First-principles data

## ZrPbTeSe6 (Cm)
LDA+SOC results
remark: doubtful: it includes the strain energy of another functional's geometry
mixing enthalpy with respect to C2/m Pb2TeSe6 and C2/m Zr2TeSe6: 60.97 meV atom⁻¹